First-principles data

| crystal | space group | theory | remark | formation energy [eV per atom] | lab value |
|---|---|---|---|---|---|
| rock-salt TiC | Fm-3m | DFT-HSE06 | doubtful: it includes the strain energy of another functional's geometry | -1.0 | formation enthalpy = -179.6 kJ/mol (B1, 298 K) |
| Na₂O | #141 | SevenNet-l3i5 (machine-learned potential) | - | -1.0 | Na2O (Fm-3m): formation enthalpy = -99.45 kcal/mol (291 K) |
| Pt2SnSi | P21/m | DFT (LDA) | doubtful: it includes the strain energy of another functional's geometry | -0.6 | - |
| SrCuBi | #187 | WC | - | -0.5 | - |